* 4H-carborundum, Si-site Pt (Pt_Si), most stable configuration of each charge state: DFT-HSE06 (remark: the spin is unsure; not checked against measurements) change in defect formation energy at -1.5% volumetric strain under hydrostatic deformation, charge state 0 149 meV, change in defect formation energy at +1.5% volumetric strain under hydrostatic deformation, charge state 0 -143 meV, E_form(ε_biax = -2%) − E_form(ε_biax = 0), (001) plane, q = 0 283 meV, E_form(ε_biax = +2%) − E_form(ε_biax = 0), (001) plane, q = 0 -337 meV, change in defect formation energy at -1% strain under uniaxial stress along [100] for charge state 0, most favorable orientation 16 meV, change in defect formation energy at +1% strain under uniaxial stress along [100] for charge state 0, most favorable orientation -106 meV
* HfO2 (Pca21), Mg on Hf's site next to a vacancy of O, in its lowest form at each charge: DFT-HSE06 (remark: the supercell may bias an open shell's anisotropy; not checked against measurements) formation energy relative to the unstrained crystal at -1.5% hydrostatic volume strain, charge -1, Fermi energy at the valence band edge 2 meV, formation energy relative to the unstrained crystal at +1.5% hydrostatic volume strain, charge -1, Fermi energy at the valence band edge -15 meV, formation enthalpy change of the defect in charge state -1 with -2% equibiaxial strain in the (001) plane, Fermi energy at the valence-band edge -156 meV, formation enthalpy change of the defect in charge state -1 with +2% equibiaxial strain in the (001) plane, Fermi energy at the valence-band edge 6 meV, formation energy change ΔE_form at the VBM for defect charge -1 (uniaxial stress ∥ [100], -1% strain) -46 meV, formation energy change ΔE_form at the VBM for defect charge -1 (uniaxial stress ∥ [100], +1% strain) 33 meV
* wurtzite aluminium nitride (#186), N-site As (As_N), most stable configuration of each charge state: DFT-HSE06 (remark: not checked against measurements) change in defect formation energy at -1.5% volumetric strain under hydrostatic deformation, charge state 0 354 meV, change in defect formation energy at +1.5% volumetric strain under hydrostatic deformation, charge state 0 -346 meV, E_form(ε_biax = -2%) − E_form(ε_biax = 0), (001) plane, q = 0 699 meV, E_form(ε_biax = +2%) − E_form(ε_biax = 0), (001) plane, q = 0 -688 meV, change in defect formation energy at -1% strain under uniaxial stress along [100] for charge state 0, most favorable orientation 122 meV, change in defect formation energy at +1% strain under uniaxial stress along [100] for charge state 0, most favorable orientation -125 meV